Calculated properties

Calculations on a Mo<sub>2</sub>B (001) contact on GaP (100) with r2SCAN+rVV10 with HSE06 band edges (remark: this method failed a lab check: a barrier's change between two metals on one substrate) yield an electron barrier of 1.58 eV and a hole barrier of 0.63 eV.

With r2SCAN+rVV10, we obtain for MgSe (100) on Ga<sub>2</sub>AsP (001) [zincblende (100)] a work of separation of 1.00 J/m², a shortest distance across of 2.64 Å and an interface dipole of -0.76 eV.

Calculations on the Ga<sub>2</sub>AsSb (001)–Ti<sub>3</sub>Cu<sub>4</sub> interface with DFT-r2SCAN yield an interface energy of 0.02 J/m².

With r2SCAN with HSE06 band edges, we obtain for the Ga<sub>2</sub>AsSb (001)–Zr<sub>5</sub>Si<sub>3</sub> interface (remark: this method failed a lab check: a barrier's change between two contacts on one III–V crystal; this method failed a lab check: a barrier's change between two nitrides or other such compounds on Si or Ge) an electron barrier of 0.10 eV and a hole barrier of 0.31 eV.